chd adsorbed on Mo(110) precovered with 8.0 Cl per nm², 1.12 nm² cell, chd: 1,3-cyclohexadiene
functional: RPBE//rev-vdW-DF2
remark: the same calculation in rev-vdW-DF2 missed its lab check on clean surfaces; it binds differently on the clean surface
weakening of adsorption relative to the clean surface (positive if weaker): 1.23 eV

BH2 adsorbed on Rh(111) precovered with 1.3 hfac per nm², 1.57 nm² cell, hfac: hexafluoroacetylacetonate
functional: RPBE//rev-vdW-DF2
remark: the same calculation in rev-vdW-DF2 missed its lab check on clean surfaces; the clean surface's cell may differ in width
weakening of adsorption relative to the clean surface (positive if weaker): 0.08 eV

BH2 on acac-precovered Ru(10-15) (1.8 acac/nm²), 1.69 nm² cell, acac: acetylacetonate
functional: RPBE//rev-vdW-DF2
remark: the same calculation in rev-vdW-DF2 missed its lab check on clean surfaces; the clean surface's cell may differ in width
weakening of adsorption relative to the clean surface (positive if weaker): -0.08 eV